* Tl4Ag4S6TeSe (P1, No. 1): LC-ωPBE (remark: doubtful: it includes the strain energy of another functional's geometry) enthalpy of mixing ΔH_mix from the C2 end members Ag2Tl2S3Se and Ag2Tl2S3Te 1.679 meV per atom